Calculated properties

tetragonal GaAlSb2 in No. 115, +2.25% biaxial strain in (001), no Poisson relaxation
functional: PBE0
remark: doubtful
calculated E_gap: 1.42 eV